First-principles data

Task: estimate the DFT (r2SCAN) result for a Zn atom (bonded to 4 O; 2.56 Å from the defect) at interstitial H (charge -1; as a hydroxyl; nearest metals Zn at 2.6 Å, Zn at 2.7 Å, Zn at 2.8 Å, In at 2.9 Å and In at 3.3 Å) in amorphous InGaZnO4 (cooled at 270 K/ps) (remark: not checked against measurements; a learned potential made the glass; metals trap two of the electrons, and in HSE06 such forms are almost never as stable as charge +1; includes a lasting rearrangement of the glass; without the cell's charged background, about 0.2 eV higher per unit of positive charge; with the core hole its sign may differ).
Answer: Zn 1s XPS binding energy shift (initial-state approximation) referenced to the mean of all Zn sites in the defect-free film 0.04 eV and change in the atom's initial-state Zn 1s binding energy on introducing the defect 0.23 eV